Calculated properties

Q: What does LDA give for Pt substituting for Fe (next to 8 Fe) in Fe3Ge (Fm-3m) (16.7% Pt)?
A: The density of states within about 0.4 eV of the Fermi level is 0.882 states/eV per atom, the spin polarisation near the Fermi level is -31.63 %, the net spin moment of the cell is 10.93 μB and the largest spin moment on one atom is 2.304 μB.